{"formula": "NiCo2SnO6", "sg": "No. 12", "xc": "r2SCAN+U+rVV10", "remark": "the magnetic order is undecided", "largest atomic moment [μB]": 2.47, "magnetisation [T]": 0.44, "size of the spin polarisation at Fermi level [%]": 100, "lead of parallel spins over the best other order [meV per magnetic atom]": 4}
{"formula": "CaZn2CoTe4", "sg": "No. 31", "xc": "r²SCAN", "largest atomic moment [μB]": 2.35, "magnetisation [T]": 0.00, "lead of parallel spins over the best other order [meV per magnetic atom]": -10}
{"formula": "Ti2CuSn", "sg": "No. 140", "xc": "r²SCAN", "remark": "the magnetic order is undecided", "largest atomic moment [μB]": 0.76, "magnetisation [T]": 0.00, "size of the spin polarisation at Fermi level [%]": 0.00, "lead of parallel spins over the best other order [meV per magnetic atom]": -3}
{"formula": "manganese(II) oxide (MnO)", "sg": "No. 15", "measured": "MnO (Fm-3m): ordered moment = 4.8 μB (for Mn)", "xc": "r²SCAN", "largest atomic moment [μB]": 4.01, "magnetisation [T]": 0.00}
{"formula": "CoSn3", "sg": "No. 142", "xc": "r²SCAN", "largest atomic moment [μB]": 0.99, "magnetisation [T]": 0.00, "size of the spin polarisation at Fermi level [%]": 0.00, "lead of parallel spins over the best other order [meV per magnetic atom]": -30}
{"formula": "InMoO3", "sg": "No. 62", "xc": "r2SCAN+U", "largest atomic moment [μB]": 1.71, "magnetisation [T]": 0.00, "lead of parallel spins over the best other order [meV per magnetic atom]": -48}
{"formula": "Li2Y2FeS5", "sg": "No. 11", "xc": "r²SCAN", "largest atomic moment [μB]": 2.95, "magnetisation [T]": 0.00}
{"formula": "Ti3Cu", "sg": "No. 223", "xc": "r²SCAN", "remark": "the magnetic order is undecided", "largest atomic moment [μB]": 0.30, "magnetisation [T]": 0.00, "size of the spin polarisation at Fermi level [%]": 0.00, "lead of parallel spins over the best other order [meV per magnetic atom]": -3.8}